Computed values

compound & space group & system & theory & remark & result & observed \\
\hline
ordered Ge0.25Si0.75 & R3m, #160 & P atom occupying a Ge lattice site (PGe), 1 out of 7 & DFT-PBEsol & - & a-axis lattice constant 3.856 angstrom; c lattice constant 18.97 angstrom; average distance from the impurity site to the 4 nearest atoms 2.328 angstrom; volumetric strain based on volume per atom -1.363 % & - \\
NbTi3Si2Ge2 & Pmmm, #47 & - & DFT-PBEsol & - & average DOS within approximately ±0.4 eV of the Fermi level 0.602 states/eV per atom & - \\
RuAg2 & Fm-3m, #225 & (111) facet, 10.8 Å thin film & DFT-PBE & - & E_surf 0.81 J m⁻² & - \\
WSeTe & P-3m1 & sheet, 1 layer & rSCAN & - & calculated band gap 1.46 eV & - \\
GaAl2N3 & Cmc21, #36 & neutral N vacancy defect (VN) (site 3 of 3), 48-atom simulation cell & DFT-PBEsol & - & average outward movement of the atoms coordinating the defect site -0.019 angstrom; maximum host-atom displacement 0.114 angstrom & - \\
Bi4Sb2Te9 & P-1, #2 & Sn atom occupying a Sb lattice site (SnSb), 1 out of 4 & DFT-PBE & - & calculated largest Eg near the Fermi energy 0.209 eV; calculated HOMO-LUMO gap 0.000 eV & - \\
ordered Mg0.75Zn0.25Se0.75S0.25 & P4/mmm, #123 & - & DFT-PBEsol & - & density ρ 4.429 g/cm3; mean NN distance 2.665 angstrom; a-axis lattice constant 5.330 angstrom; c lattice constant 5.375 angstrom; average bond length from S to its 6 closest atoms 2.673 angstrom; average bond length from Se to its 6 closest atoms 2.673 angstrom & - \\
Ni2TlS2 & I4/mmm, #139 & (101) facet, 7.1 Å thin film & DFT-PBEsol & - & E_surf 0.49 J m⁻² & - \\
InGaAlN3 & P21, #4 & (001) facet, 14.6 Å thin film & SCAN & - & electron affinity 4.22 eV & - \\
MnBi2Te4 & R-3m & sheet, 2 layers & DFT (r2SCAN) & - & net magnetization 0.71 μB per atom & - \\
MoCr3B4 & Amm2, #38 & neutral Cr vacancy defect (VCr) (site 2 of 2), 24-atom supercell, referenced to the pure elements & SevenNet-l3i5 (machine-learned potential) & - & E_f 2.49 eV & - \\
GeSSe & - & neutral S-on-Se antisite defect (SSe) in a sheet, 36-atom simulation cell & DFT-PBE & doubtful & electron affinity 5.95 eV & - \\
RuIrO4 & P-421m & (100) surface, 8.9 Å film & DFT (LDA) & - & WF 5.85 eV & - \\
NiO (nickel oxide) & Fm-3m, #225 & Fe atom occupying a Ni lattice site (FeNi), 1 out of 16 & DFT-PBEsol & not the ground state & a-axis lattice constant 4.125 angstrom; average distance from the impurity site to the 6 nearest atoms 2.077 angstrom; volumetric strain based on volume per atom 0.926 % & - \\
Ti2AlC MAX phase & - & (10-10) facet, 13.3 Å thin film & DFT-PBEsol & - & average DOS within approximately ±0.2 eV of the Fermi level 0.586 states/eV per atom & - \\
wurtzite AlAs & P63mc & (10-10) surface, 14.0 Å film & HSE06@PBE & - & E_vac − E_VBM 5.72 eV & AlAs (F-43m): ionisation energy = 6 eV \\